{"formula": "TiRh2Li", "sg": "#123", "xc": "DFT-HSE06", "average volume per atom [Å³ per atom]": 13}
{"formula": "CuNbO3", "sg": "C2/m", "case": "-1% biaxial strain in the (001) plane", "xc": "DFT-HSE06", "d_max from Nb to its first coordination shell [angstrom]": 2.246, "(001) out-of-plane strain [%]": 0.362}
{"formula": "NbVRu2", "sg": "#123", "xc": "DFT-HSE06", "calculated electronic band gap [eV]": 0.0}
{"formula": "Hf3N4", "sg": "#12", "xc": "SevenNet-l3i5 (machine-learned potential)", "E_form [eV/atom]": -1.7}